At the HSE06+BSE level, CsRbLi4F6 (No. 65) shows a refractive index at 589 nm including excitonic effects of 1.581.

According to PET-OMat-S (machine-learned potential), Pb2MgS3 (No. 164) has an atomic volume of 23.9 Å^3/atom.

According to DFT-LDA, Ga2PSb (R3m) has an atomic volume of 23.6 Å^3/atom.

At the DD-PBE0 level, RbHgInBr6 (No. 149) (on the lattice of CsHgInBr6) (remark: doubtful: a control may not isolate what it is meant to, or may not be quite as described) shows a calculated lowest direct bandgap of 4.598 eV.

According to r2SCAN+D3(BJ), Mg2AsP7 (No. 1) (-2% biaxial strain in the (001) plane) has a strain energy of 6.277 meV atom⁻¹ and an average in-plane stress (tensile positive) of -2.608 GPa.

According to r2SCAN meta-GGA, Al7P3As3Sb (No. 160) has an atomic volume of 22.7 Å^3/atom.

According to HSE12, MgCd3O4 (No. 215) (+1.5% uniaxial strain along [110], other dimensions held) (remark: without LO-TO splitting) has a highest phonon wavenumber at q = 0 (without LO–TO splitting) of 501 cm^-1.

At the vdW-DF3-opt2 level, YAl2 (No. 191) shows an atomic volume of 20.7 Å^3/atom.